Simulation summary

Task: estimate the DFT-LDA result for a neutral O interstitial in MgZnGa4O8 (C2/m) (28-atom cell, from the pure elements) (remark: doubtful: it includes the strain energy of another functional's geometry).
Answer: formation energy 1.9 eV

Q: What does SevenNet-0 (machine-learned potential) give for La2Zr2O5Te2 (I4/mmm) (remark: without LO-TO splitting)?
A: The highest zone-center phonon is 613 cm-1.